Computed values

We ran LDA on manganese at the (110) twist boundary (Σ3) of bcc molybdenum (substitutional at Mo site, 2.37 solute atoms/nm²) (remark: the functionals differ on the solute's moment) and found that its magnetic moment at the Mn solute site is 2.00 μ_B.